First-principles data

Calculations on Hf2Ti2PdCu (space group Cmm2) (superlattice, 2/2 stacking) with MACE-MPA-0 (machine-learned potential) yield a volume of 17.5 Å^3/atom.

Calculations on Sc4Ag2MgCu (space group Amm2) (1 + 1 superlattice) with r²SCAN yield an enthalpy of formation of -0.20 eV atom⁻¹.

With PBEsol, we obtain for SnAu (space group P6/mmm) (2 + 2 superlattice) an average DOS within approximately ±0.4 eV of the Fermi level of 0.479 states/eV per atom.

Calculations on ordered Zr0.5Ti0.5Al3 (space group I4mm) (superlattice, 1/1 stacking) with PET-OMat-S (machine-learned potential) yield a shear modulus (VRH average) of 75.01 GPa, a Young's modulus (Voigt–Reuss–Hill average) of 180.5 GPa, a largest normal-mode wavenumber at the simulation cell's Brillouin-zone center of 341.0 cm⁻¹, an isotropic Poisson ratio (VRH) of 0.203, a longitudinal wave velocity of the polycrystalline aggregate of 7.322 km/s and a shear sound speed (polycrystalline) of 4.468 km/s.

Calculations on Ta3Fe (space group Cmcm) with OFR2 (remark: doubtful: it includes the strain energy of another functional's geometry) yield an enthalpy of formation of 0.03 eV atom⁻¹.

Calculations on Mn2Co4SiGe (space group P4/nmm) (superlattice, 2/2 stacking) with PBEsol yield a bulk modulus of 235 GPa.

With optB88-vdW, we obtain for TiCoCu (space group Cmcm) an average DOS within approximately ±0.4 eV of the Fermi level of 0.517 states/eV per atom.

Calculations on WPd4 (space group I4/m) with PBEsol+DMFT yield a largest local d moment surviving at long times in the paramagnet of 0.023 μ_B, a maximum instantaneous local moment of a d shell of 0.769 μ_B and a quasiparticle mass renormalisation of 1.028.

Calculations on CsCN (space group R3m) with DD-PBE0 yield a theoretical Eg of 8.48 eV.

Calculations on Co4Ag2AlSn (space group P4/mmm) (superlattice, 1/1 stacking) with r²SCAN (remark: doubtful: it relaxed to a cell whose proportions differ from the given one's by over 8%) yield an enthalpy of formation of 0.22 eV atom⁻¹.

With PBEsol, we obtain for MgAl2Se4 (space group I-4) an electron effective mass of 0.24 m₀.

With rVV10, we obtain for an ultrathin sheet of Mn2Ga2Se5 (remark: not the ground state; doubtful) a DOS spin polarization near EF of -0.49 %.

Calculations on LaNbVSi2C (space group P4/mmm) (superlattice, 1/1 stacking) with PBEsol yield a volume of 16.2 Å^3/atom.

With rev-vdW-DF2, we obtain for WNbSe2S2 (space group P-6m2) (superlattice, 2/2 stacking) an average DOS within approximately ±0.4 eV of the Fermi level of 0.485 states/eV per atom.

Calculations on Fe2CoPdNi4 (space group Pmma) (2 + 2 superlattice) with AM05 yield a theoretical Eg of 0.00 eV.

With PBEsol, we obtain for zincblende GaBi an average DOS within approximately ±0.4 eV of the Fermi level of 0.129 states/eV per atom.

With PBEsol, we obtain for Co3Ni3Pt2 (space group Pmmn) (superlattice, 2/2 stacking) a shear modulus (VRH average) of 111.3 GPa, a Young's modulus (Voigt–Reuss–Hill average) of 289.5 GPa, an isotropic Poisson ratio (VRH) of 0.301, a longitudinal wave velocity of the polycrystalline aggregate of 5.442 km/s, a shear sound speed (polycrystalline) of 2.904 km/s and an elastic Debye temperature θD of 425.6 K.

With PET-OMat-S (machine-learned potential), we obtain for A15 V3Ni an enthalpy of formation of -0.16 eV atom⁻¹.

With PET-OMAD-S (machine-learned potential), we obtain for In2BPBi2 (space group I-4m2) a shear modulus (VRH average) of 19.03 GPa, a Young's modulus (Voigt–Reuss–Hill average) of 51.05 GPa, a c11 of 73.76 GPa, a c12 of 37.71 GPa, a c13 of 45.83 GPa and a c33 of 79.57 GPa.

Calculations on an ultrathin sheet of SnAt2 (bilayer, 0° twist, At atop Sn) with r²SCAN yield an electron affinity χ of 3.79 eV.

With r²SCAN, we obtain for Ti2AlInN (space group P2/m) (superlattice, 1/1 stacking) a theoretical Eg of 0.00 eV.

With SCAN, we obtain for MgAlGaSe4 (space group P222) (superlattice, 1/1 stacking) (remark: doubtful) a hole conductivity effective mass (directional harmonic mean) of 1.253 m₀.

With HISS, we obtain for B1 PbS a theoretical Eg of 1.00 eV. When it is measured, the band gap is 0.41 eV (bulk).

With TM, we obtain for Mg4Ta2Pd3Pt3 (space group Pmma) (superlattice, 2/2 stacking) an average DOS within approximately ±0.4 eV of the Fermi level of 0.448 states/eV per atom.

Calculations on Ca2Mg4Se3S3 (space group P2/c) (superlattice, 2/2 stacking) with r²SCAN (remark: doubtful) yield an electron effective mass of 0.47 m₀.

With r²SCAN, we obtain for Cd2ScN (space group R-3m) an enthalpy of formation of 0.31 eV atom⁻¹.

With HSE06, we obtain for BaInSnH (space group P3m1) a theoretical Eg of 0.93 eV.

Calculations on CoNi3Al2 (space group Cm) with OFR2 yield an average DOS within approximately ±0.4 eV of the Fermi level of 0.810 states/eV per atom, a DOS spin polarization near EF of -25.41 % and a maximum atom-resolved spin moment of 1.106 μ_B.

With HSE06+BSE, we obtain for Ba2GaNbO6 (space group Fm-3m) a binding energy Eb of the lowest-energy direct exciton of 0.830 eV and a real part of the complex refractive index at 589 nm with excitonic effects of 2.263.

Calculations on zircon-type HfSiO4 with HSE06 yield an enthalpy of formation of -3.39 eV atom⁻¹. Experimentally, it has a formation enthalpy of -2050.6 kJ/mol, or -3.5422 eV/atom (hafnon (zircon structure), 298 K, drop solution calorimetry).

Calculations on A15 V3Pd with PBEsol+DMFT yield a largest local d moment surviving at long times in the paramagnet of 0.406 μ_B, a maximum instantaneous local moment of a d shell of 1.964 μ_B and a quasiparticle mass renormalisation of 1.423.

With r²SCAN, we obtain for MgNbFeCo (space group P4/mmm) (superlattice, 2/2 stacking) a volume of 13.4 Å^3/atom.